First-principles data

| compound | case | theory | remark | result |
|---|---|---|---|---|
| monolayer of MoS2 | one impact of a neutral 50 eV Ar atom, incident at 75° from the normal, on a line that passes 1.18 Å from S at the top and 0.63 Å from S at the top, slab at 0 K, depths below the host's highest atom, negative above it | r²SCAN molecular dynamics | one trajectory, not a mean | distance from the projectile to its nearest atom (at 0.8 fs) 3.77 Å; distance from the projectile to its nearest atom (at 5 fs) 3.49 Å; distance from the projectile to its nearest atom (at 9.2 fs) 3.33 Å; distance from the projectile to its nearest atom (at 13.4 fs) 3.29 Å; distance from the projectile to its nearest atom (at 17.6 fs) 3.37 Å; distance from the projectile to its nearest atom (at 21.8 fs) 3.00 Å |
| bare a-InGaZnO$_{4}$ surface | one impact of a neutral 25 eV Ar atom, incidence along the surface normal, impact parameter 1.57 Å with respect to Ga at 1.9 Å depth and 1.76 Å with respect to O at 2.2 Å depth, surface temperature 0 K, depth counted downward from the top host atom | r²SCAN molecular dynamics | one trajectory, not a mean; a learned potential made the glass | distance from the projectile to its nearest atom (at 1.2 fs) 3.35 Å; distance from the projectile to its nearest atom (at 7.1 fs) 2.98 Å; distance from the projectile to its nearest atom (at 13 fs) 2.72 Å; distance from the projectile to its nearest atom (at 19 fs) 2.29 Å; distance from the projectile to its nearest atom (at 25.1 fs) 1.91 Å; distance from the projectile to its nearest atom (at 30.3 fs) 1.82 Å |
| fluorinated monoclinic HfO2(-111), with 18.3 F per nm², after adding 3.1 HF per nm² | one impact of a neutral 25 eV Ar atom, θ = 0°, impact point 0.1 Å from the uppermost Hf atom, impact parameter 0.82 Å to an F at +1.7 Å and 0.10 Å to an Hf at 0 Å relative to the top, T$_{s}$ = 0 K, depth positive below the highest host atom, negative above | r²SCAN molecular dynamics | one trajectory, not a mean | distance from the projectile to its nearest atom (at 1.2 fs) 3.23 Å; distance from the projectile to its nearest atom (at 7.1 fs) 2.60 Å; distance from the projectile to its nearest atom (at 13 fs) 2.02 Å; distance from the projectile to its nearest atom (at 20.4 fs) 1.64 Å; distance from the projectile to its nearest atom (at 29.5 fs) 2.27 Å; distance from the projectile to its nearest atom (at 39.8 fs) 1.98 Å |
| clean Cu(111) | one impact of a neutral 50 eV Ar atom, polar angle of incidence 30°, impact parameters of 0.44 Å and 1.77 Å with respect to two first-layer Cu atoms, surface temperature 0 K, depth counted downward from the top host atom | r²SCAN molecular dynamics | one trajectory, not a mean | distance from the projectile to its nearest atom (at 0.8 fs) 4.02 Å; distance from the projectile to its nearest atom (at 5 fs) 3.55 Å; distance from the projectile to its nearest atom (at 9.2 fs) 3.00 Å; distance from the projectile to its nearest atom (at 13.4 fs) 2.36 Å; distance from the projectile to its nearest atom (at 17.7 fs) 1.74 Å; distance from the projectile to its nearest atom (at 22.5 fs) 1.26 Å |
| silicon (100) (clean p(2×2) buckled-dimer starting surface, added chlorine coverage 10.2 nm⁻²) | one impact of a neutral 25 eV Xe atom, normal incidence aimed 1.55 Å from one Cl and 1.81 Å from another, these lying 0.7 Å and 1.9 Å below the top respectively, slab at 0 K, host's highest atom as depth zero with negative values above it | r²SCAN molecular dynamics | one trajectory, not a mean | distance from the projectile to its nearest atom (at 1.3 fs) 4.08 Å; distance from the projectile to its nearest atom (at 11.6 fs) 3.51 Å; distance from the projectile to its nearest atom (at 22.3 fs) 2.95 Å; distance from the projectile to its nearest atom (at 33.3 fs) 2.48 Å; distance from the projectile to its nearest atom (at 44.9 fs) 2.29 Å; distance from the projectile to its nearest atom (at 57.9 fs) 2.58 Å |
| free monolayer of h-BN | one impact of a neutral 25 eV F atom, polar angle 0°, impact parameter 0.71 Å relative to the outermost B and 0.73 Å relative to the outermost N, 0 K, depth referenced to the highest host atom (negative above) | r²SCAN molecular dynamics | one trajectory, not a mean | distance from the projectile to its nearest atom (at 49.5 fs) 1.95 Å; distance from the projectile to its nearest atom (at 76.5 fs) 1.38 Å; distance from the projectile to its nearest atom (at 134.2 fs) 1.69 Å; distance from the projectile to its nearest atom (at 226.3 fs) 1.31 Å; distance from the projectile to its nearest atom (at 303.9 fs) 1.70 Å; distance from the projectile to its nearest atom (at 416.8 fs) 1.59 Å |
| bare TiN(100) | one impact of a neutral 25 eV Cl atom, incident along the normal, on a line that passes 1.08 Å from N at the top and 1.12 Å from Ti 0.2 Å below the top, slab at 0 K, depths below the host's highest atom, negative above it | r²SCAN molecular dynamics | one trajectory, not a mean | distance from the projectile to its nearest atom (at 0.7 fs) 3.39 Å; distance from the projectile to its nearest atom (at 5.8 fs) 2.81 Å; distance from the projectile to its nearest atom (at 10.9 fs) 2.29 Å; distance from the projectile to its nearest atom (at 16.3 fs) 1.83 Å; distance from the projectile to its nearest atom (at 21 fs) 1.57 Å; distance from the projectile to its nearest atom (at 24.9 fs) 1.67 Å |
| monolayer of WSe2 | one impact of a neutral 35 eV Ar atom, incident along the normal, aimed at a point 0.1 Å from the middle of the widest gap between the top atoms, on a line that passes 1.81 Å from Se at the top and 1.94 Å from Se at the top, slab at 0 K, depths below the host's highest atom, negative above it | r²SCAN molecular dynamics | one trajectory, not a mean | distance from the projectile to its nearest atom (at 1 fs) 3.87 Å; distance from the projectile to its nearest atom (at 6 fs) 3.31 Å; distance from the projectile to its nearest atom (at 11 fs) 2.79 Å; distance from the projectile to its nearest atom (at 16.2 fs) 2.34 Å; distance from the projectile to its nearest atom (at 21.7 fs) 2.03 Å; distance from the projectile to its nearest atom (at 22.9 fs) 1.99 Å |
| slab of Si$_{0.5}$Ge$_{0.5}$(100)-(2×1) with one Cl at each end of every surface dimer | one impact of a neutral 15 eV Ar atom, normal incidence, aimed 0.1 Å from the highest atom (Cl), path passing 0.10 Å from Cl 2.0 Å above the top and 0.75 Å from Ge at the top, slab at 0 K, depth below the host's highest atom (negative above) | r²SCAN molecular dynamics | one trajectory, not a mean | distance from the projectile to its nearest atom (at 1.3 fs) 3.69 Å; distance from the projectile to its nearest atom (at 8.9 fs) 3.04 Å; distance from the projectile to its nearest atom (at 16.6 fs) 2.40 Å; distance from the projectile to its nearest atom (at 25.1 fs) 1.85 Å; distance from the projectile to its nearest atom (at 29.5 fs) 1.75 Å; distance from the projectile to its nearest atom (at 54.4 fs) 2.58 Å |
| reconstructed amorphous SiO$_{2}$ with F | one impact of a neutral 50 eV Ar atom, incident along the surface normal, impact point 0.1 Å from the centre of the widest gap among the topmost atoms, path 1.84 Å from F at 0.5 Å below the top and 1.56 Å from O at 1.2 Å below the top, substrate at 0 K, depths relative to the highest host atom, positive downward | r²SCAN molecular dynamics | one trajectory, not a mean; a learned potential made the glass | distance from the projectile to its nearest atom (at 61.8 fs) 2.07 Å; distance from the projectile to its nearest atom (at 180.7 fs) 2.47 Å; distance from the projectile to its nearest atom (at 335.5 fs) 2.45 Å |
| rearranged amorphous Si$_{3}$N$_{4}$ with F and NH | one impact of a neutral 15 eV Ar atom, polar angle 0°, aim 0.1 Å from highest Si, trajectory clearing F at 0.6 Å above the top by 0.69 Å and Si at 0.8 Å below the top by 0.10 Å, T$_{slab}$ = 0 K, depth origin at the host's highest atom, positive downward | r²SCAN molecular dynamics | one trajectory, not a mean; a learned potential made the glass | distance from the projectile to its nearest atom (at 58.3 fs) 2.22 Å; distance from the projectile to its nearest atom (at 88.3 fs) 2.63 Å; distance from the projectile to its nearest atom (at 110.8 fs) 2.82 Å; distance from the projectile to its nearest atom (at 131.8 fs) 2.72 Å; distance from the projectile to its nearest atom (at 173.8 fs) 3.11 Å; distance from the projectile to its nearest atom (at 194.8 fs) 3.41 Å |